Computed values

MgZnO2(Pmc21):Zr_Mg 6.25%, 1.3×10²¹ cm⁻³, ordered alloy, periodically repeated neutral dopants, lattice constants fixed at the undoped r2SCAN values, no SOC; HSE06 on r2SCAN geometries (remark: not checked against measurements); mean position of the second-lowest Zr d resonance in the conduction band with respect to the valence band top: 7.05 eV; minimum energy of the second-lowest Zr d band within the conduction band, measured from the valence-band edge: 6.85 eV; upper edge of the second-lowest Zr d resonance in the conduction band relative to the VBM: 7.51 eV; occupation of the second Zr d level from the bottom within the conduction band: 0.0 %; fraction of the second-lowest Zr d conduction-band state localized on Zr: 45 %